Simulation summary

We ran RPBE//rev-vdW-DF2 on the reaction H2O* + I* → HI* + OH* on Al-terminated NiAl(100) (remark: a lower minimum lies just before the saddle; no saddle was found on the path) and found that its forward barrier on the proposed reaction coordinate, measured from the reactants adsorbed apart from each other is 0.86 eV.

When the reaction Hf(NH)F3* + H* → Hf(NH)F2* + HF* on Hf/N-terminated HfN(100) is calculated with rev-vdW-DF2 (remark: this method missed its lab check; freeing the products takes more than this barrier; a much lower path may exist; no saddle, and the path may rise further; a reactant or product has no intact minimum), the forward barrier on the proposed reaction coordinate, measured from the reactants adsorbed apart from each other is 3.06 eV.

When H transfer from HCOOH* to dmap*, giving Hdmap* and HCOO*, on Ni(111) (Hdmap: 1-dimethylamino-2-propanol, dmap: 1-dimethylamino-2-propoxide) is calculated with r2SCAN+rVV10//rev-vdW-DF2 (remark: the same calculation in rev-vdW-DF2 missed its lab check; no saddle was found on the path), the forward barrier on the proposed reaction coordinate, measured from the reactants adsorbed apart from each other is 0.25 eV.

We ran rev-vdW-DF2 on MoO2Br2* + SiI3* → MoO2Br* + SiBrI3* on Mo5Si3(110) (Si termination) (remark: this method missed its lab check; close to its periodic image, so may depend on the cell's size; the barrier may be far too high, as the top wasn't joined to the reactant; no saddle, as the path falls straight to the products) and found that its forward barrier on the proposed reaction coordinate, measured from the reactants adsorbed apart from each other is 0.61 eV.

We ran optB88-vdW//rev-vdW-DF2 on RhCl(PF3)2* + Zn* → Rh(PF3)2* + ZnCl* over Rh(111) at an Zn precoverage of 15.9 per nm² (1.57 nm² of surface per periodic cell) (remark: the same calculation in rev-vdW-DF2 missed its lab check on clean surfaces' barriers; it may split as it lands; the barrier may be too low, as DFT didn't follow the whole path; no saddle, as the path falls straight to the products; the top lies below the separated reactants or products) and found that its forward barrier on the proposed reaction coordinate, measured from the reactants adsorbed apart from each other is -0.15 eV.

When the reaction ZrCl* + H* → Zr* + HCl* on Al-terminated D023-ZrAl3(110) is calculated with optB88-vdW//rev-vdW-DF2 (remark: the same calculation in rev-vdW-DF2 missed its lab check; a lower minimum lies just before the saddle; no saddle was found on the path; the top lies below the separated reactants or products), the forward barrier on the proposed reaction coordinate, measured from the reactants adsorbed apart from each other is 2.65 eV.

When the surface reaction CoCl2* + H* → CoCl* + HCl* on an Co/Si-terminated CoSi(100) slab precovered with 15.4 H adatoms per nm² (1.17 nm² of surface per periodic cell) is calculated with RPBE//rev-vdW-DF2 (remark: no saddle, and the path may rise further), the forward barrier on the proposed reaction coordinate, measured from the reactants adsorbed apart from each other is 1.06 eV.

When the reaction RuCl2(CO)3* + Al* → RuCl(CO)3* + AlCl* on Al-terminated RuAl(100) precovered with 14.9 Al per nm² (1.61 nm² cell) is calculated with rev-vdW-DF2 (remark: this method missed its lab check on clean surfaces' barriers; the surface itself rearranges; it may split as it lands; the layer is metastable; no saddle was found on the path), the forward barrier on the proposed reaction coordinate, measured from the reactants adsorbed apart from each other is 0.23 eV.

We ran optB88-vdW//rev-vdW-DF2 on the Ir(CH2CHCH2)(CO)3* + O* → Ir(CO)3* + CH2CH(CH2)O* step on the (100) surface of Ir (remark: the same calculation in rev-vdW-DF2 missed its lab check; no saddle was found on the path) and found that its forward barrier on the proposed reaction coordinate, measured from the reactants adsorbed apart from each other is 2.41 eV.

When the surface reaction of adsorbed ScBr2 with adsorbed H, giving adsorbed ScBr and HBr, on the mixed Sc/Si-terminated (010) face of ScSi with axes ordered c < a < b is calculated with r2SCAN+rVV10//rev-vdW-DF2 (remark: the same calculation in rev-vdW-DF2 missed its lab check; no saddle, and the path may rise further; the top lies below the separated reactants or products), the forward barrier on the proposed reaction coordinate, measured from the reactants adsorbed apart from each other is 3.22 eV.

When the reaction Mo(CH2CHCH2)Cp(CO)2* + O* → Mo(CH2CHCH2)Cp(CO)* + CO2* on Mo(110) precovered with 9.1 O per nm² (1.75 nm² of surface per periodic cell) is calculated with optB88-vdW//rev-vdW-DF2 (remark: the same calculation in rev-vdW-DF2 missed its lab check on clean surfaces' barriers; the barrier may be too high, as the path starts above the reactants' lowest state; a lower path, on which other bonds change too, may exist; no saddle, and the path may rise further), the forward barrier on the proposed reaction coordinate, measured from the reactants adsorbed apart from each other is 1.69 eV.